compound & symmetry & method & enthalpy of formation [eV/atom] & expt. \\
\hline
La5Ag2C2 & Pbam & r²SCAN & -0.26 & - \\
Fr2KScBr6 & Fm-3m & r2SCAN+rVV10 & -2.03 & - \\
In$_{3}$AgLa & I4mm & r²SCAN & -0.47 & - \\
YLa$_{2}$Ca$_{3}$Te$_{6}$ & C2/m & r2SCAN+rVV10 & -1.80 & - \\
Ni$_{14}$TiSb & P4/mmm & r²SCAN & -0.09 & - \\
Cd$_{4}$CsAs$_{3}$ & R-3m & r2SCAN+rVV10 & -0.34 & - \\
RbNa2MnCl6 & P1 & r2SCAN+U+rVV10 & -1.75 & - \\
SnCo$_{8}$Sc$_{3}$ & P3m1 & r²SCAN & -0.23 & - \\
MnNpSe3 & Cmcm & r²SCAN & -1.35 & - \\
Al$_{2}$Ag$_{2}$Mg & C2/m & r²SCAN & -0.07 & - \\
Ga$_{4}$Pt$_{3}$Sr$_{2}$Ge & P-4m2 & r²SCAN & -0.81 & - \\
Co$_{6}$Nb$_{5}$Ti & Immm & r²SCAN & -0.17 & - \\
CuFeIrS4 & Imma & r²SCAN & -0.47 & - \\
Zn$_{3}$SbI$_{3}$ & Pm & r2SCAN+rVV10 & -0.43 & - \\
C36 Ni$_{2}$Mg & P6$_{3}$/mmc & r²SCAN & -0.17 & formation enthalpy -13.5 kcal/mol (298 K) \\
CrTl$_{2}$K$_{2}$Cl$_{6}$ & C2/m & r2SCAN+U+rVV10 & -1.56 & - \\